{"formula": "Hf–N bond cleavage in Hf(OH)3-NH2 (a cluster model of an oxidized hafnium nitride surface) by HCl in aqueous solution", "case": "3 further explicit waters, etchant at 1 mol/L, its parts already together, a path on which the metal first binds the new group", "xc": "ωB97M-V/C-PCM//B3LYP-D4", "remark": "this method missed its lab check; includes the metal's uptake of water; the metal may hold too few waters", "ΔG(separated reactants → reactant complex) at 25 °C [kJ/mol]": -181.8, "relative Gibbs energy of TS1 (Hf-Cl formation, 25 °C, separated reactants taken as zero) [kJ/mol]": -146.5, "intermediate free energy referenced to the free reactants (bond not yet broken, entering group other than water bonded to the metal, 25 °C) [kJ/mol]": -186.0, "ΔG(separated reactants → TS2) for Hf–N bond cleavage with transfer of hydrogen at 25 °C [kJ/mol]": -119.9, "G_rel of the product complex (25 °C, reference: infinitely separated reactants) [kJ/mol]": -184.3}
{"formula": "OH⁻-induced Si–H bond rupture in Si(SiH3)3-H (a molecular model of silicon) in aqueous media", "case": "no further explicit waters, etchant at 1 mol/L, associative path", "xc": "r2SCAN-D4/SMD//B3LYP-D4", "remark": "this method missed its lab check; with so few waters the separated reactants lie too high, so the etchant seems too reactive", "ΔG(separated reactants → reactant complex) at 25 °C [kJ/mol]": 15.0, "ΔG(INT) vs. separated reactants (adduct, 25 °C) [kJ/mol]": -19.8, "free energy of the second transition state (Si–H bond breaking and hydrogen transfer) with respect to the isolated reactants at 25 °C [kJ/mol]": 22.3, "G_rel of the product complex (25 °C, reference: infinitely separated reactants) [kJ/mol]": -82.0}
{"formula": "aqueous etch step in which HF plus H3O⁺ breaks the Ge-O bond of GeH3-OH", "case": "3 further explicit waters, etchant at 1 mol/L, its parts already together, associative path", "xc": "ωB97M-V/C-PCM//B3LYP-D4", "remark": "this method missed its lab check", "ΔG(separated reactants → reactant complex) at 25 °C [kJ/mol]": 6.2}
{"formula": "the aqueous cleavage of the Si-H bond of SiH2(NH2)-H (a cluster model of hydrogen-rich nitride or polysilazane) by HF", "case": "3 further explicit waters, etchant at 1 mol/L, associative path", "xc": "ωB97M-V/SMD//B3LYP-D4", "remark": "this method missed its lab check", "ΔG(separated reactants → reactant complex) at 25 °C [kJ/mol]": 10.6, "relative Gibbs energy of TS1 (Si-F formation, 25 °C, separated reactants taken as zero) [kJ/mol]": 23.1, "free energy of intermediate 1 (adduct) at 25 °C with respect to the separated reactants [kJ/mol]": -47.8, "ΔG of TS2 vs. separated reactants (Si–O formation, 25 °C) [kJ/mol]": 0.2, "Gibbs free energy change from the separated reactants to the second intermediate, an adduct, at 25 °C [kJ/mol]": -3.0, "Gibbs energy of the third transition state relative to the separated reactants (Si-H breaks and 3 H transfers, 25 °C) [kJ/mol]": 55.0}
{"formula": "Ge–O bond rupture on acid hydrolysis of GeH3-OH with H3O⁺ in aqueous medium", "case": "3 further explicit waters, etchant at 1 mol/L, associative path", "xc": "DLPNO-CCSD(T)/CBS//B3LYP-D4 plus ωB97M-V/SMD solvation", "remark": "this method missed its lab check", "ΔG(separated reactants → reactant complex) at 25 °C [kJ/mol]": 21.6, "Gibbs free energy of the first transition state (Ge-O bond formation and H transfer) relative to the separated reactants at 25 °C [kJ/mol]": 35.9, "ΔG(INT) vs. separated reactants (adduct, 25 °C) [kJ/mol]": 28.2, "ΔG(separated reactants → TS2) for Ge–O bond cleavage with transfer of hydrogen at 25 °C [kJ/mol]": 38.8, "G_rel of the product complex (25 °C, reference: infinitely separated reactants) [kJ/mol]": 21.8}
{"formula": "aqueous oxidation of the Si-Si bond of SiH(OSiH3)2-SiH3 (a cluster model of silicon's native oxide) by ClO⁻", "case": "3 further explicit waters, etchant at 1 mol/L, multistep oxidation", "xc": "LC-ωPBE-D3(BJ)/SMD//B3LYP-D4", "remark": "this method missed its lab check", "ΔG(separated reactants → reactant complex) at 25 °C [kJ/mol]": 37.7, "relative Gibbs energy of TS1 (Si-O formation, 25 °C, separated reactants taken as zero) [kJ/mol]": 41.2, "ΔG(INT) vs. separated reactants (adduct, 25 °C) [kJ/mol]": 28.8, "Gibbs energy of the second transition state relative to the separated reactants (Si-O forms, Si-Si breaks and O-Cl breaks, 25 °C) [kJ/mol]": 54.9, "G_rel of the product complex (25 °C, reference: infinitely separated reactants) [kJ/mol]": -483.2}
{"formula": "aqueous Si–N cleavage of the Si(NH2)(OH)2-NHSiH3 cluster model of SiN_x with water as the reactant and NH3 as the promoter", "case": "3 further explicit waters, etchant at 1 mol/L, associative path", "xc": "ωB97M-V/C-PCM//B3LYP-D4", "remark": "this method missed its lab check", "ΔG(separated reactants → reactant complex) at 25 °C [kJ/mol]": 30.0, "Gibbs free energy of the first transition state (Si-O bond formation and H transfer) relative to the separated reactants at 25 °C [kJ/mol]": 60.4, "free energy of intermediate 1 (adduct) at 25 °C with respect to the separated reactants [kJ/mol]": 35.1, "Gibbs free energy change from the separated reactants to the second intermediate, an adduct, at 25 °C [kJ/mol]": 7.9, "ΔG‡ for H transfer via TS3 measured from the separated reactants at 25 °C [kJ/mol]": 46.4, "relative free energy ΔG of the adduct INT3 at 25 °C with the separated reactants as reference [kJ/mol]": 40.1}
{"formula": "wet HF + HCl etching of the Si–O bond in Si(OH)2–O of the cyclic strained-SiO2 model Si(OH)2O(SiH2O), aqueous", "case": "3 further explicit waters, etchant at 1 mol/L, its parts already together, associative path", "xc": "ωB97M-V/C-PCM//B3LYP-D4", "remark": "this method missed its lab check", "ΔG(separated reactants → reactant complex) at 25 °C [kJ/mol]": 14.2, "relative Gibbs energy of TS1 (Si-F formation, 25 °C, separated reactants taken as zero) [kJ/mol]": 29.9, "G_rel of the product complex (25 °C, reference: infinitely separated reactants) [kJ/mol]": -111.7}
{"formula": "the aqueous cleavage of the Si-O bond of Si(CH3)F2-OSiH3 (a cluster model of a low-k organosilicate) by H3PO4", "case": "3 further explicit waters, etchant at 1 mol/L, associative path", "xc": "r2SCAN-D4/SMD//B3LYP-D4", "remark": "this method missed its lab check", "ΔG(separated reactants → reactant complex) at 25 °C [kJ/mol]": 29.7, "relative Gibbs energy of TS1 (Si-O formation, 25 °C, separated reactants taken as zero) [kJ/mol]": 51.6, "free energy of intermediate 1 (adduct) at 25 °C with respect to the separated reactants [kJ/mol]": 44.4, "ΔG(separated reactants → TS2) at 25 °C (H transfer) [kJ/mol]": 56.3, "Gibbs free energy change from the separated reactants to the second intermediate, an adduct, at 25 °C [kJ/mol]": 57.5, "G_rel of the product complex (25 °C, reference: infinitely separated reactants) [kJ/mol]": 29.1}
{"formula": "aqueous cleavage of the In-O bond of In(OH)2(H2O)-OSn(OH)3 (a cluster model of an oxide of In, Ga, Zn or Sn, such as IGZO or ITO) by H2O2 (keeping its O-O bond)", "case": "3 further explicit waters, etchant at 1 mol/L, a path on which the metal first binds the new group", "xc": "ωB97M-V/SMD//B3LYP-D4", "remark": "this method missed its lab check; includes the metal's uptake of water; the metal may hold too few waters; forms with a further bridge, which can be much lower, were left out", "ΔG(separated reactants → reactant complex) at 25 °C [kJ/mol]": -92.9, "relative Gibbs energy of TS1 (In-O formation, 25 °C, separated reactants taken as zero) [kJ/mol]": -68.2, "intermediate free energy referenced to the free reactants (bond not yet broken, entering group other than water bonded to the metal, 25 °C) [kJ/mol]": -90.6, "free energy of the second transition state (In–O bond breaking) relative to the isolated reactants at 25 °C [kJ/mol]": -40.7, "G_rel of the product complex (25 °C, reference: infinitely separated reactants) [kJ/mol]": -58.3}
{"formula": "the aqueous cleavage of the Si-Si bond of SiH(SiH3)2-SiH3 (a cluster model of silicon) by HF2⁻", "case": "1 further explicit water, etchant at 1 mol/L, associative path", "xc": "DLPNO-CCSD(T)/CBS//B3LYP-D4 plus ωB97M-V/SMD solvation", "remark": "this method missed its lab check; with so few waters the separated reactants lie too high, so the etchant seems too reactive", "ΔG(separated reactants → reactant complex) at 25 °C [kJ/mol]": 35.4, "relative Gibbs energy of TS1 (Si-F formation, 25 °C, separated reactants taken as zero) [kJ/mol]": 78.6, "free energy of intermediate 1 (adduct) at 25 °C with respect to the separated reactants [kJ/mol]": 73.3, "second-intermediate free energy referenced to the free reactants (bond broken, entering group bonded to the centre, 25 °C) [kJ/mol]": 112.0, "G_rel of the product complex (25 °C, reference: infinitely separated reactants) [kJ/mol]": -40.7}
{"formula": "the aqueous cleavage of the Si-Si bond of SiH2(SiH3)-SiH3 (a cluster model of silicon) by OH⁻", "case": "1 further explicit water, etchant at 1 mol/L, associative path", "xc": "PBE0-D3(BJ)/SMD//B3LYP-D4", "remark": "this method missed its lab check; with so few waters the separated reactants lie too high, so the etchant seems too reactive", "ΔG(separated reactants → reactant complex) at 25 °C [kJ/mol]": 26.7, "free energy of intermediate 1 (adduct) at 25 °C with respect to the separated reactants [kJ/mol]": 7.7, "Gibbs free energy of TS2 (Si–Si bond cleavage) relative to the separated reactants at 25 °C [kJ/mol]": 16.6, "second-intermediate free energy referenced to the free reactants (bond broken, entering group bonded to the centre, 25 °C) [kJ/mol]": 11.3, "ΔG‡ for H transfer via TS3 measured from the separated reactants at 25 °C [kJ/mol]": 8.2, "G_rel of the product complex (25 °C, reference: infinitely separated reactants) [kJ/mol]": -60.2}
{"formula": "In(OH)2(H2O)-AsH2 + H2O2 reaction in water (In–As bond oxidation, cluster model of InAs)", "case": "1 further explicit water, etchant at 1 mol/L, multistep oxidation", "xc": "PBE0-D3(BJ)/SMD//B3LYP-D4", "remark": "this method missed its lab check; includes the metal's uptake of water; the metal may hold too few waters", "ΔG(separated reactants → reactant complex) at 25 °C [kJ/mol]": -11.2, "G(TS1) − G(separated reactants) for As–O formation and O–O scission at 25 °C [kJ/mol]": 97.0, "relative Gibbs free energy of INT1 vs. separated reactants (bond intact, oxidant split, no new non-water group on the metal, 25 °C) [kJ/mol]": -253.9, "ΔG of TS2 vs. separated reactants (In–O formation, 25 °C) [kJ/mol]": -238.6, "Gibbs energy of the second intermediate relative to the separated reactants (with the bond whole and a new group other than water on the metal after the oxidant has split, 25 °C) [kJ/mol]": -237.5, "Gibbs energy ΔG of the In–As bond-breaking transition state TS3 at 25 °C referenced to infinitely separated reactants [kJ/mol]": -224.5}
{"formula": "the aqueous cleavage of the Si-Cl bond of Si(SiH3)3-Cl (a cluster model of silicon after a halogen's etch) by HF", "case": "no further explicit waters, etchant at 1 mol/L, direct path with no adduct", "xc": "r2SCAN-D4/SMD//B3LYP-D4", "remark": "this method missed its lab check", "ΔG(separated reactants → reactant complex) at 25 °C [kJ/mol]": 20.9, "Gibbs free energy of the transition state (Si–F formation, Si–Cl cleavage and H transfer) relative to the separated reactants at 25 °C [kJ/mol]": 147.0, "G_rel of the product complex (25 °C, reference: infinitely separated reactants) [kJ/mol]": 7.4}
{"formula": "the aqueous cleavage of the Ga-N bond of Ga(OH)F(H2O)-NHGa(OH)2(H2O) (a cluster model of GaN) by water", "case": "3 further explicit waters, in pure water, hydrolysis", "xc": "ωB97M-V/SMD//B3LYP-D4", "remark": "this method missed its lab check; includes the metal's uptake of water; the metal may hold too few waters; forms with a further bridge, which can be much lower, were left out", "ΔG(separated reactants → reactant complex) at 25 °C [kJ/mol]": -2.6, "Gibbs energy of activation Δ‡G from separated reactants (gallium–nitrogen bond cleavage, T = 25 °C) [kJ/mol]": 50.9, "G_rel of the product complex (25 °C, reference: infinitely separated reactants) [kJ/mol]": -15.4}
{"formula": "the aqueous oxidation of the Si-Ge bond of Si(OH)3-Ge(SiH3)3 (a cluster model of SiGe) by H2O2", "case": "3 further explicit waters, etchant at 1 mol/L, multistep oxidation", "xc": "r2SCAN-D4/SMD//B3LYP-D4", "remark": "this method missed its lab check", "ΔG(separated reactants → reactant complex) at 25 °C [kJ/mol]": 13.5, "ΔG(INT) vs. separated reactants (adduct, 25 °C) [kJ/mol]": 52.3, "free energy of the second TS referenced to infinitely separated reactants (Ge–O forms, Si–Ge breaks, O–O breaks, 2 H transfers) at 25 °C [kJ/mol]": 38.8, "G_rel of the product complex (25 °C, reference: infinitely separated reactants) [kJ/mol]": -429.9}